Simulation summary

We ran r²SCAN on ScVO₃ (120) [#62] and found that its E_surf is 1.6 J/m2.

We ran PBEsol on the (100) surface of LaNb3O9 [Pmma] (remark: may be polar) and found that its E_surf is 2.3 J/m2.

When the (100) surface of Zr2Se [Pnnm] is calculated with r²SCAN, the E_surf is 1.2 J/m2.

We ran r2SCAN+rVV10 on tetraarsenic tetrasulfide (101̄) [#15] and found that its E_surf is 0.2 J/m2.

We ran r²SCAN on HfPt₅Zn (001) [#123] and found that its E_surf is 1.5 J/m2.

We ran r²SCAN on magnesium orthotitanate (100) [#62] and found that its E_surf is 1.1 J/m2.

When Ni₂₄OsSi₇ (100) [#221] is calculated with PBEsol, the E_surf is 2.6 J/m2.

We ran r²SCAN on Ti₉Ni₂Ru₁₈B₈ (100) [#127] and found that its E_surf is 2.5 J/m2.

We ran r²SCAN on Ti₁₆Ru₁₅Cu (311) [#225] and found that its E_surf is 3.0 J/m2.

We ran r2SCAN+rVV10 on NaSbTe₂ (101̄7) [#166] and found that its E_surf is 0.4 J/m2.

When ScMoGe (101̄1) [#189] is calculated with r²SCAN, the E_surf is 1.8 J/m2.

We ran r²SCAN on the (103) surface of Ta3WNi2N [P4mm] (no spin) and found that its E_surf is 2.8 J/m2.